First-principles data

β-tin nitride was studied in DFT (PBEsol), where its lattice constant a equals 8.832 Å, its lattice constant c equals 3.435 Å, its density equals 5.899 g/cm³, its mean distance to the nearest neighbour equals 2.030 Å and its shortest distance between two atoms equals 2.025 Å. In the lab, Sn3N4 (γ, spinel, Fd-3m) shows a density of 7.42 g/cm³.